First-principles data

MACE-MPA-0 (machine-learned potential) run on ZnB2GeO6 (R-3, rhombohedral) finished: shear modulus (VRH average) = 79.14 GPa, Young's modulus (Voigt–Reuss–Hill average) = 203.9 GPa, elastic stiffness constant C11 = 364.4 GPa, elastic stiffness constant C12 = 119.6 GPa, elastic stiffness constant C13 = 72.39 GPa, elastic stiffness constant C33 = 234.9 GPa
HSE06 run on Pb2TiSiO6 (P4/mmm, tetragonal) finished: computed Eg^dir = 1.974 eV
r2SCAN run on Pb2CdO3 (I4/mmm, tetragonal) finished: formation energy = -1.16 eV/atom
r2SCAN run on Cs3RbRhO4 (Cm, monoclinic) finished: shortest Rh–X distance (X in the first shell) = 1.916 Å, longest center-to-vertex distance in the Rh coordination polyhedron = 1.921 Å
HSE06 run on HfSnPt2Se8 (P2/m, monoclinic), (001)-plane biaxial strain: +1.5% finished: computed electronic band gap = 0.65 eV
PBEsol run on MgCo6As4 (P-6m2, hexagonal) finished: density of states N(E) averaged over approximately EF ± 0.4 eV = 0.674 states/eV per atom
r2SCAN run on NiAgF4 (C2/m, monoclinic), using the PdAgF4 cell parameters (remark: doubtful: the cells may be in different spin or electronic states, so their differences needn't come from the stated change) finished: density of states N(E) averaged over approximately EF ± 0.2 eV = 0.511 states/eV per atom
GW (G0W0 from r²SCAN) run on MoClI3 (P63mc, hexagonal) finished: computed electronic band gap = 2.47 eV